Simulation summary

[GGA-PBEsol] Ga/Sb co-substituted anatase TiO2 with 1 Ga and 1 Sb on the Ti sublattice per 16 f.u., most stable ordering found, relaxed to zero stress, space group Pm, a ≤ b in the parent anatase cell, single domain at 0 K, clamped lattice (remark: the same calculation in r2SCAN+rVV10 missed its lab check): dielectric constant along b between fields of ±1 MV/cm = 55.0, induced polarization along b at 1 MV/cm (stiffer sense) = 4.76 μC cm⁻², W_st (1 MV/cm, E ∥ b, stiffer sense) = 2.37 J/cm³, b-axis polarization induced by a 1 MV/cm field of the softer polarity = 4.81 μC cm⁻², stored energy density U under an electric field of 1 MV/cm in the more polarizable sense along b = 2.40 J/cm³
[r2SCAN+rVV10 with PBEsol's Born charges and ε∞] B1-MgO/B1-ZnO (110) superlattice, 2 and 1 cation planes in turn, stress-free, space group Immm, pseudocubic axes a ≤ b, single domain at 0 K and fixed strain (remark: not checked against measurements; r2SCAN+rVV10 misses the rise in permittivity seen in real (Be,Mg)O films): secant permittivity along the layer normal between ±1 MV/cm = 12.1, field-induced out-of-plane polarization at 1 MV/cm = 0.98 μC cm⁻², stored energy density ∫E dP from 0 to 1 MV/cm normal to the layers = 0.49 J/cm³